DFT results

polar Pca2₁ ZrO<sub>2</sub> containing Mg on 6.25% of cation sites together with compensating O-site vacancies on 3.12% of O sites, (111) thin film, in-plane biaxial strain 0%, one Zr<sub>30</sub>Mg<sub>2</sub>O<sub>62</sub> quasirandom supercell, homogeneous ferroelectric switching along the Pbcm path in which O²⁻ penetrates the cation planes / r²SCAN+rVV10 / average anion displacement relative to the cations: 0.785 angstrom / effective anion charge averaged over the switching path: -2.00 e
Pca2₁ ZrO<sub>2</sub>, (011) film at 0% in-plane biaxial strain, single-domain switching, polar and nonpolar (spacer) layers trading places / r²SCAN+rVV10 / average anion displacement relative to the cations: 0.576 angstrom / effective anion charge averaged over the switching path: -1.97 e
polar orthorhombic (Pca21) HfO<sub>2</sub> with Sc on 6.25% of the cation sites and H on 3.12% of the anion sites, stress-free, one SQS (Hf<sub>30</sub>Sc<sub>2</sub>O<sub>62</sub>H<sub>2</sub>), homogeneous switching, polar layers become spacers and spacers become polar / r²SCAN+rVV10 / average anion displacement relative to the cations: 0.563 angstrom / effective anion charge averaged over the switching path: -1.91 e
polar orthorhombic (Pca21) HfO2 with Mg on 3.12% of the cation sites and Mo on 3.12% of the cation sites, stress-free, one quasi-random Hf30MgMoO64 cell, uniform polarization reversal through the tetragonal structure / r²SCAN+rVV10 / average anion displacement relative to the cations: 0.563 angstrom / effective anion charge averaged over the switching path: -1.96 e
wurtzite Al0.75Sc0.25N with Ca on 4.17% of the cation sites and Hf on 4.17% of the cation sites, stress-free, one quasi-random Al32Sc12Hf2Ca2N48 cell, uniform polarization reversal through the layered hexagonal structure / r²SCAN+rVV10 / average anion displacement relative to the cations: 1.053 angstrom / effective anion charge averaged over the switching path: -3.03 e